DFT results

PBEsol ΔSCF on r2SCAN+rVV10 geometries gives a surface Mo atom (bonded to O and 10 Mo, and to O of the adsorbate; 1.2 Å below the adsorbate-free surface's top heavy atom; one of 2 alike) beside reacted N2O (split into N2 (on Mo) and O (on Mo)) on Mo(110), with half a layer of O in threefold hollows (2×1) (coverage 0.89 per nm²) (remark: other products may be lower) a core-level Mo 3d5/2 binding energy (from the Fermi level, calibrated to one measured line) of 228.22 eV and a core-level Mo 3d5/2 binding-energy shift (relative to the substrate's own line) of 0.32 eV.